Computed values

Compound; Space group; Case; Method; Remark; Result
Ca9In4N; P-1; neutral Ca vacancy (11-fold site), 28-atom cell; r2SCAN; -; average DOS within approximately ±0.4 eV of the Fermi level 0.572 states/eV per atom
Mo3W2Ta3(010) surface; Immm, No. 71; 11.2 Å slab; HSE06; doubtful: it includes the strain energy of another functional's geometry; surface energy per unit area 3.3 J/m²
C15b-type InCu4Yb; -; neutral In-on-Yb antisite defect, pure-element reservoirs, 24-atom supercell; PET-OMat-S (machine-learned potential); -; formation energy 1.8 eV
MoCr5ZrP4; Amm2, No. 38; -; SevenNet-l3i5 (machine-learned potential); -; cell volume per atom 13 Å3/atom
ZnAu5Pd2; Pbam, No. 55; Li-on-Au substitution (site 2 of 3), with 5% lithium; GAM; -; average DOS within approximately ±0.4 eV of the Fermi level 0.259 states/eV per atom
AlIrRuMo5; Pmm2, No. 25; neutral Ir-on-Ru antisite defect, 32-site supercell; LDA; -; average DOS within approximately ±0.4 eV of the Fermi level 0.632 states/eV per atom
Cd4SeSTe2; I-4; -; TASK; -; harmonic average of the effective mass of holes over crystal directions 0.363 m_0
Sc3AsTe; P21/m; (010) surface, 7.9 Å film; PBEsol; -; surface energy per unit area 1.3 J/m²